Computed values

NbCuSi (space group P4/nmm, no. 129) by r²SCAN => interband ε2 (0.5 eV) 54, interband ε2 (0.75 eV) 44, interband ε2 (1 eV) 41, interband ε2 (1.25 eV) 36, interband ε2 (1.5 eV) 27, interband ε2 (2 eV) 22
YScIr₂Ga₄ (space group Amm2, no. 38) by r²SCAN => interband ε2 (3 eV) 13, interband ε2 (5 eV) 9.0
CuRhSe₄ (space group C2/m, no. 12) by r²SCAN => interband ε2 (0.5 eV) 23, interband ε2 (0.75 eV) 44, interband ε2 (1 eV) 43, interband ε2 (1.25 eV) 43, interband ε2 (1.5 eV) 33, interband ε2 (2 eV) 24
Rh₃B (space group Cmcm, no. 63) by r²SCAN => interband ε2 (0.5 eV) 153, interband ε2 (0.75 eV) 86, interband ε2 (1 eV) 62, interband ε2 (1.25 eV) 43, interband ε2 (1.5 eV) 31, interband ε2 (2 eV) 26
Ca₈PdAu₂ (space group C2/m, no. 12) by r²SCAN => interband ε2 (0.5 eV) 73, interband ε2 (0.75 eV) 48, interband ε2 (1 eV) 29, interband ε2 (1.25 eV) 20, interband ε2 (1.5 eV) 15, interband ε2 (2 eV) 7.0
Tb₂Ni₂Zn (space group Immm, no. 71) by r²SCAN => interband ε2 (3 eV) 14, interband ε2 (5 eV) 5.1
HfTi₃C₄ (space group Pm3̄m, no. 221) by r²SCAN => interband ε2 (0.5 eV) 37, interband ε2 (0.75 eV) 32, interband ε2 (1 eV) 26, interband ε2 (1.25 eV) 21, interband ε2 (1.5 eV) 18, interband ε2 (2 eV) 17
Hf₈C₂O (space group C2/m, no. 12) by r²SCAN => interband ε2 (3 eV) 12, interband ε2 (5 eV) 8.0
Fe₅Ga₂Al (space group I4/mmm, no. 139) by r²SCAN => interband ε2 (0.5 eV) 42, interband ε2 (0.75 eV) 29, interband ε2 (1 eV) 23, interband ε2 (1.25 eV) 17, interband ε2 (1.5 eV) 15, interband ε2 (2 eV) 15
Ti₄PdCu (space group Cmmm, no. 65) by r²SCAN => interband ε2 (0.5 eV) 53, interband ε2 (0.75 eV) 43, interband ε2 (1 eV) 31, interband ε2 (1.25 eV) 32, interband ε2 (1.5 eV) 39, interband ε2 (2 eV) 28
Mo₅CrGa₂ (space group P4̄m2, no. 115) by r²SCAN => interband ε2 (3 eV) 24, interband ε2 (5 eV) 11
Sc₃InN₂ (space group P6₃/mmc, no. 194) by r²SCAN => interband ε2 (0.5 eV) 19, interband ε2 (0.75 eV) 11, interband ε2 (1 eV) 17, interband ε2 (1.25 eV) 14, interband ε2 (1.5 eV) 14, interband ε2 (2 eV) 14